Q: What does r2SCAN meta-GGA give for S_F in alpha-aluminum trifluoride (remark: this charge state isn't settled)?
A: The S–F nearest-neighbour bond length for charge +1 is 1.80 angstrom, the Δr(S) from the lattice site, q = +1 is 0.91 angstrom, the S–Al nearest-neighbour bond length for charge 0 is 2.22 angstrom, the Δr(S) from the lattice site, q = 0 is 0.70 angstrom, the S–Al nearest-neighbour bond length for charge -1 is 2.12 angstrom and the Δr(S) from the lattice site, q = -1 is 0.70 angstrom.